Simulation summary

DFT-PBEsol gives Ca3MoO6 (R-3) a Wulff-averaged surface energy of 0.91 J m-2, an area fraction of the dominant facet family in the Wulff shape of 41 %, a flatness of the Wulff construction of 1.01, an elongation ratio of the Wulff shape of 1, a Wulff crystal sphericity of 0.94 and a ΔE_f (5 nm particle) of -2.694 eV atom⁻¹.
r²SCAN+rVV10 gives Ti₂AlKN₄ (R-3m) a shear modulus of 114 GPa and an elastic modulus of 285 GPa.
DFT (r2SCAN) gives Ga₄ZnBe₃As₄Te₄ (P222₁) a static relative permittivity ε_r screening a point charge of 11.3.
r²SCAN+rVV10 predicts that MgWN2 (P21/m) has a magnetic moment of 0.00 μB/atom.